Crystal & Symmetry & Case & Functional & Remark & Result \\
\hline
LaYPdCu(1 1 0) & F-43m & 10.0 Å film & DFT-r2SCAN & doubtful & density of states within about 0.2 eV of the Fermi level 0.701 states/eV per atom \\
Mg8Bi(1 0 1) & I4/mmm & 12.1 Å film & DFT-r2SCAN & - & density of states within about 0.2 eV of the Fermi level 0.447 states/eV per atom \\
half-Heusler ZrRhSb & - & - & DFT-HSE06 & doubtful: differences from other cells or methods may come from unequal k-meshes, smearings or other settings & calculated widest gap near the Fermi level 1.572 eV \\
SrIrIn2 & Cmcm & - & DFT-PBEsol & - & density of states within about 0.2 eV of the Fermi level 0.475 states/eV per atom \\